At the r2SCAN+D3(BJ) level, tetragonal ZrCuGeAs in P4/nmm shows an average DOS within approximately ±0.4 eV of the Fermi level of 0.170 states/eV per atom. According to HSE06 hybrid DFT, an Al$_{Sn}$ center (site 5 of 5) in monoclinic Y$_{2}$Rh$_{3}$Sn$_{5}$ in P2$_{1}$ (1 of 20 replaced) has an average DOS within approximately ±0.4 eV of the Fermi level of 0.348 states/eV per atom. According to vdW-DF, hexagonal Zr$_{2}$GaN in P6$_{3}$/mmc has an average DOS within approximately ±0.4 eV of the Fermi level of 0.363 states/eV per atom. According to r2SCAN+D3(BJ)+SOC, a neutral C vacancy (next to 3 Hf and 3 Mo) in Hf3MoC2Si2 in P3m1 (32-atom cell) has an average DOS within approximately ±0.4 eV of the Fermi level of 0.337 states/eV per atom. According to AM05, beta-ZrSi in Cmcm has an average DOS within approximately ±0.4 eV of the Fermi level of 0.347 states/eV per atom. According to SOGGA, a neutral H interstitial in Cu2Ni3Ge2 in R-3m (28-atom cell) has an average DOS within approximately ±0.4 eV of the Fermi level of 0.420 states/eV per atom. According to r2SCAN meta-GGA, a Pt$_{Ir}$ center (next to 12 Ir) in cubic RuIr$_{7}$ in Fm-3m (1 of 28 replaced) has an average DOS within approximately ±0.4 eV of the Fermi level of 0.921 states/eV per atom. According to rev-vdW-DF2, Nb substituting for Zr in Zr2V3W in R-3m (25% Nb) has an average DOS within approximately ±0.4 eV of the Fermi level of 1.318 states/eV per atom.